rev-vdW-DF2 gives Ta(CH3)2NCl2 adsorbed on N-terminated ε-TaN(10-11) (remark: some starts fell apart, so it may be short-lived) a d_min(Ta–N), adsorbate Ta to surface N of 2.11 Å, a nearest-neighbour distance from adsorbate Ta to surface Ta of 2.95 Å, a d_min(Cl–Ta), adsorbate Cl to surface Ta of 2.45 Å, a d_min(N–Ta), adsorbate N to surface Ta of 2.02 Å, a tantalum–carbon bond length in the adsorbate of 2.21 Å and a largest Ta-Cl bond length inside the adsorbate of 2.68 Å.